Computed values

| Formula | Symmetry | Method | Remark | Lowest plasmon energy ħω_p (highest-conductivity or averaged polarization) [eV] |
|---|---|---|---|---|
| Hf4BN2 | C2/m | r2SCAN, for the best-conducting or the mean polarisation | above a zero of ε1 at 1.11 eV that is too damped to count | 17.56 |
| cobalt aluminum silicide Co2Al2Si | P-3m1 | r2SCAN, for the best-conducting or the mean polarisation | above a zero of ε1 at 1.95 eV that is too damped to count | 19.60 |
| U2RuGa8 intermetallic | P4/mmm | r2SCAN, for the best-conducting or the mean polarisation | above a zero of ε1 at 0.78 eV that is too damped to count | 14.79 |
| GaSnBi | I4mm | r2SCAN+rVV10, for the best-conducting or the mean polarisation | - | 13.52 |
| Mg2ZrIn4 | I4/mmm | r2SCAN, for the best-conducting or the mean polarisation | - | 12.40 |
| trinickel silicide | Pm-3m | r2SCAN+rVV10, for the best-conducting or the mean polarisation | above a zero of ε1 at 0.23 eV that is too damped to count | 20.28 |
| TaB | Cmcm | r2SCAN, for the best-conducting or the mean polarisation | above a zero of ε1 at 2.73 eV that is too damped to count | 23.40 |
| Ca2Pd2Cu intermetallic | Immm | r2SCAN, for the best-conducting or the mean polarisation | - | 7.43 |
| Ti2VMo2 intermetallic | R-3m | r2SCAN+rVV10, for the best-conducting or the mean polarisation | above a zero of ε1 at 3.19 eV that is too damped to count | 10.66 |
| Fe4Ni5 intermetallic | I4/mmm | r2SCAN, for the best-conducting or the mean polarisation | - | 11.84 |
| strontium bismuth antimonide SrBiSb | P2_1/m | r2SCAN+rVV10, for the best-conducting or the mean polarisation | above a zero of ε1 at 0.20 eV that is too damped to count | 12.87 |
| tetragonal Nb4N3 | - | r2SCAN, for the best-conducting or the mean polarisation | above a zero of ε1 at 1.11 eV that is too damped to count | 17.15 |
| Ba8Pt5 intermetallic | Amm2 | r2SCAN, for the best-conducting or the mean polarisation | above a zero of ε1 at 0.12 eV that is too damped to count | 7.14 |
| Au4InSb3 | Cmmm | r2SCAN+rVV10, for the best-conducting or the mean polarisation | - | 10.36 |
| Li2PdIn intermetallic | F-43m | r2SCAN, for the best-conducting or the mean polarisation | above a zero of ε1 at 4.12 eV that is too damped to count | 7.04 |
| ScMgIn intermetallic | P6_3/mmc | r2SCAN+rVV10, for the best-conducting or the mean polarisation | above a zero of ε1 at 0.77 eV that is too damped to count | 12.63 |